Computed values

CHGNet 0.3.0 (machine-learned potential) run on SrPbTe2(11-20) [No. 166], 7.1 Å film finished: E_surf = 0.30 J/m^2
PET-MAD-S 1.6 (machine-learned potential) run on VMoN2(11-20) [No. 187], 5.6 Å film finished: E_surf = 2.43 J/m^2
PBEsol run on hcp lead(0001), 17.5 Å film finished: E_surf = 0.36 J/m^2; vs experiment: Pb (fcc, Fm-3m): mean surface energy 0.56 J/m²
PBE run on MnP-type ZrTe [Pnma], (010) surface, 7.6 Å film finished: E_surf = 0.88 J/m^2
RPBE run on WMo2Si6 [C222], (001) surface, 6.6 Å film (remark: doubtful: it includes the strain energy of another functional's geometry) finished: E_surf = 1.87 J/m^2
MACE-MPA-0 (machine-learned potential) run on MgCu2O3 [Pmmn], (100) surface, 4.0 Å film finished: E_surf = 0.83 J/m^2
EAM (force field) run on aluminum(001), 10.1 Å film finished: E_surf = 0.94 J/m^2; vs experiment: Al (Fm-3m): mean surface energy 1.14 J/m² (in ultra high vacuum or helium)
PBE run on Rh3Co2Al5 [C2/m], (100) surface, 18.0 Å film finished: E_surf = 2.19 J/m^2
LDA run on In2CS(11-20) [No. 160], 7.7 Å film (remark: doubtful: it includes the strain energy of another functional's geometry) finished: E_surf = 0.98 J/m^2
PBE run on B2 GaCo [Pm-3m], (110) surface, 8.2 Å film finished: E_surf = 1.41 J/m^2
optB88-vdW run on ordered W0.5Mo0.5Si2(100) [No. 12], 7.8 Å film (remark: doubtful: it includes the strain energy of another functional's geometry) finished: E_surf = 2.36 J/m^2
PBEsol+D3(BJ) run on In2GaP3(100) [No. 119], 8.1 Å film (remark: doubtful: it includes the strain energy of another functional's geometry) finished: E_surf = 1.00 J/m^2
WC run on rock-salt GaN [Fm-3m], (001) surface, 6.4 Å film finished: E_surf = 1.13 J/m^2
MEAM (force field) run on MnFe2Co(110) [No. 99], 3.9 Å film finished: E_surf = 1.93 J/m^2
SevenNet-0 (machine-learned potential) run on B2 cesium bromide(110), 12.0 Å film finished: E_surf = 0.09 J/m^2
PBEsol run on MoPt2-type VPt2 [Immm], (010) surface, 7.6 Å film finished: E_surf = 3.07 J/m^2